Within GGA-PBEsol, rhombohedral Mn2NiCdSb2 (R3m, No. 160) (-1% biaxial strain in the (10-10) plane) is found to have a volume of 19.8 Å³ per atom.

tetragonal caesium tetrachloropalladate(II) (P4/mmm, No. 123) was studied in GGA-PBE, where its lowest optical phonon at the zone centre (negative if imaginary) equals 47.51 cm⁻¹.

monoclinic Hf3Zr2TiN6 (Cm, No. 8) was studied in MACE-MPA-0 (machine-learned potential), where its lowest optical phonon at the zone centre (negative if imaginary) equals 90.39 cm⁻¹.

monoclinic Nb2WVO8 (C2/m, No. 12) was studied in GGA-PBEsol (remark: not the ground state; doubtful: it includes the strain energy of another functional's geometry), where its formation energy equals -2.49 eV per atom.